DFT results

According to isotropic Eliashberg theory in PBEsol, alpha-ThSi2-type lanthanum disilicide has a superconducting temperature by isotropic Eliashberg theory of 2.2 K. Experimentally, it has a superconducting temperature of 2.3 K (tetragonal). According to isotropic Eliashberg theory in PBEsol, AgMo6S8 in R-3, rhombohedral has a superconducting temperature by isotropic Eliashberg theory of 6.6 K. When it is measured, the superconducting temperature is 8.5 K (Chevrel). At the isotropic Eliashberg theory in PBEsol level, L21 Ru2TiAl shows a superconducting temperature by isotropic Eliashberg theory of 1.6 K. At the isotropic Eliashberg theory in PBEsol level, CaNiGeH in P4/nmm, tetragonal shows a superconducting temperature by isotropic Eliashberg theory of 0.1 K. At the isotropic Eliashberg theory in PBEsol level, Ti3As2Te2 in R-3m, rhombohedral shows a superconducting temperature by isotropic Eliashberg theory of 0.4 K. According to isotropic Eliashberg theory in PBEsol, LaRh3B2 in P6/mmm, hexagonal has a superconducting temperature by isotropic Eliashberg theory of 5.0 K. Measurements on it find a superconducting temperature of 2.82 K (CaCu5 type). At the isotropic Eliashberg theory in PBEsol level, Th3Si2 in P4/mbm, tetragonal shows a superconducting temperature by isotropic Eliashberg theory of 0.4 K. At the isotropic Eliashberg theory in PBEsol level, Ti2AgAl in I4/mmm, tetragonal shows a superconducting temperature by isotropic Eliashberg theory of 2.5 K. According to isotropic Eliashberg theory in PBEsol, BaAu2Ge2 in I4/mmm, tetragonal has a superconducting temperature by isotropic Eliashberg theory of 1.8 K. At the isotropic Eliashberg theory in PBEsol level, B2 NdMg shows a superconducting temperature by isotropic Eliashberg theory of 0.4 K.